the reaction Al(CH3)2Cl* → Al(CH3)2* + Cl* on Cu(111) by rev-vdW-DF2 (remark: this method puts whole depositions too far uphill) → reaction energy (each species adsorbed separately) 0.23 eV
W (110), bare, reaction [C7H5O]* + Hf(NMe2)4 → NMe2* + [C7H5O]Hf(NMe2)3* (Hf(NMe2)4 = tetrakis(dimethylamido)hafnium) at a full inhibitor layer of benzaldehyde (bound by benzaldehyde → C7H5O* + ½ H2; 2.0 per nm²), surface cell area 1.48 nm² by rev-vdW-DF2//r²SCAN+rVV10 (remark: not checked against measurements) → reaction energy (from the separated reactants to the adsorbed products) -0.93 eV
silicon (100) surface, 2×1 dimer reconstruction, with one hydrogen atom on each dimer atom, reaction Si-H* + HfCp2Cl2 → Si-Hf(C5H5)Cl2* + CpH (HfCp2Cl2 = dichlorobis(cyclopentadienyl)hafnium), surface cell area 1.18 nm² by rev-vdW-DF2//r²SCAN+rVV10 (remark: not checked against measurements) → reaction energy (from the separated reactants to the adsorbed products) 0.79 eV, reaction energy (from the separated reactants to the separated products) 0.82 eV, desorption energy of the gaseous product 0.03 eV
decomposition of *CCHCHCHC to *CHCHCHC and *C over γ-TiAl(110) with Al termination by rev-vdW-DF2 (remark: not checked against measurements) → reaction energy (each species adsorbed separately) 0.16 eV
a-SiBCN (8 at.% H, Si$_{28}$B$_{24}$N$_{54}$C$_{8}$H$_{10}$ supercell), reaction Si-C + HBr → Si-Br + H-C of one molecule with one Si-C bond, search over bonds of this kind, lowest result by r²SCAN+rVV10 (remark: this method missed its lab check on reaction energies; the glass is a bond-switching model; this glass's gap and easiest reactions may be those of defects; the attacked bond doesn't fully break) → reaction energy (from the free gas and the empty glass, negative if favourable) -2.67 eV
Mo (110), bare, reaction [C8H17S]* + Mo(CO)6 → [C8H17S]Mo(CO)5* + CO at a full inhibitor layer of 1-octanethiol (bound by OctSH → C8H17S* + ½ H2; 5.9 per nm²), surface cell area 1.54 nm² by rev-vdW-DF2//r²SCAN+rVV10 (remark: not checked against measurements; other bonds change too) → reaction energy (from the separated reactants to the separated products) 2.74 eV
amorphous HfO$_{2}$ with 6.7 OH per 100 Å² of surface, reaction [C6H6N]* + HfCl4 → Cl* + [C6H6N]HfCl3 at a full inhibitor layer of aniline (bound by aniline + OH* → C6H6N* + H2O; 4.2 per nm²), less one molecule per cell,, surface cell area 1.19 nm² by r²SCAN+rVV10 (remark: not checked against measurements; one patch of a glass that a learned potential made) → reaction energy (from the separated reactants to the separated products) 0.19 eV
cleavage of one I atom from adsorbed TiNI to form TiN* and I* on the N/Ti termination of TiN(100) by RPBE//rev-vdW-DF2 (remark: this method puts whole depositions too far uphill) → reaction energy (each species adsorbed separately) 0.99 eV